Simulation summary

* GaAlO3 (R32), Ga vacancy: r2SCAN with HSE06 band edges no. of unpaired electrons for defect charge -2 1, no. of unpaired electrons for defect charge -3 0.00
* tetragonal barium molybdate(001) surface, 2 O termination above BaMo: r2SCAN meta-GGA E_surf 0.44 J m⁻²
* AlN (aluminum nitride) (P4₂/mnm), point defect Si_N: r2SCAN with HSE06 band edges (remark: further charges may be stable) E(3+/0) - E_VBM 2.25 eV, E_CBM - E(3+/0) 2.95 eV, E(0/-) - E_VBM 3.13 eV, E_CBM - E(0/-) 2.07 eV
* Y3CuO6 (P-1), Zr on Y's site, site 1a at 0 0 0, in equilibrium with the phases into which the crystal would decompose: r2SCAN with HSE06 band edges (remark: further charges may be stable) formation energy (EF = Eg/2) 0.07 eV
* C₄NTi₅ (Immm): r2SCAN meta-GGA E_form -1.20 eV per atom
* C₉H₇BrCuN₃O₂(103) surface (P-1), 2 H termination above CuH: r2SCAN+rVV10 tensile surface stress τ averaged over in-plane directions 0.2 N/m
* BaCCuF₂O₃ (Pbcm), neutral point defect V_C, in the carbon-rich limit: r2SCAN meta-GGA formation energy without structural relaxation 9.86 eV, total magnetic moment change ΔM 0.0 μB
* Y-Ni-Al compound YNiAl₃ (Pnma), (100) face, Y termination above Al: r2SCAN meta-GGA WF 3.82 eV
* beta-Ta (P42/mnm), (100) surface, ending in Ta over 2 Ta: r2SCAN meta-GGA tensile surface stress τ averaged over in-plane directions 3.0 N/m
* barium hafnium oxide (Ba₄Hf₃O₁₀) (I4/mmm), point defect V_O, site multiplicity 4, Wyckoff letter e, coordinates 0 0 0.07: r2SCAN with HSE06 band edges (remark: further charges may be stable) ZPL (h⁺ capture at q = +1) 3.33 eV, relaxation energy for hole capture in charge state +1 0.90 eV, average phonon energy for hole capture in charge state +1 53 meV, lower-bound Huang-Rhys factor for capture of a hole by the defect with charge +1 17.1, classical hole capture barrier (q = +1) 1.63 eV, luminescence band maximum for radiative capture of a hole by the defect with charge +1 2.43 eV
* Ba₃OSb₂(110) surface (Pbam), Ba termination above O, from the bulk band edges: HSE06 hybrid DFT electron affinity χ 2.69 eV
* As₈Au₃Nd₁₀O₁₀(101) surface (I4/m), Nd termination above O, As, O, Nd and Au and, on the other side, Nd termination above As: r2SCAN meta-GGA average surface formation energy 0.92 J m⁻², half the trace of the mean surface stress tensor (tensile positive) 0.8 N/m
* α-quartz germanium dioxide (P3₁21), point defect Geᵢ: r2SCAN with HSE06 band edges (remark: further charges may be stable) ZPL (e⁻ capture at q = +4) 3.79 eV, relaxation energy for electron capture in charge state +4 1.12 eV, average phonon energy for electron capture in charge state +4 28 meV, lower bound to the Huang-Rhys S factor for electron capture at a centre in charge state +4 39.6, classical barrier height Eb for radiationless electron capture at defect charge +4 1.58 eV, vertical emission energy for radiative electron capture by the +4 state 2.67 eV
* γ-lithium metaborate, point defect N_O: r2SCAN with HSE06 band edges luminescence band width at room temperature for capture of an electron by the defect with charge 0 0.96 eV
* Al2GeSe (I-42d), N on Ge's site: r2SCAN with HSE06 band edges E(+/-) - E_VBM 1.20 eV, E_CBM - E(+/-) 0.61 eV
* L12 TiIr3 (Pm-3m), (110) surface, ending in half a plane of Ir over TiIr: r2SCAN meta-GGA tensile surface stress τ averaged over in-plane directions 1.9 N/m